DFT results

Calculations on BaSi2As2 (space group P42mc) (at 600 K) with r2SCAN+rVV10 yield a cubic force at classical thermal amplitudes (% of harmonic) of 26, a percentage contribution of four-phonon processes to the scattering of heat-carrying phonons of 13 and an off-diagonal contribution to lattice thermal conductivity in percent of 14.